Formula & Symmetry & Theory & Remark & Energy of mixing ΔE$_{mix}$ (reference states: LaNiSi and LaPtSi, both in space group I41md) [meV per atom] \\
\hline
La$_{2}$NiPtSi$_{2}$ & #7 & optB88-vdW & doubtful: it includes the strain energy of another functional's geometry & -0.379 \\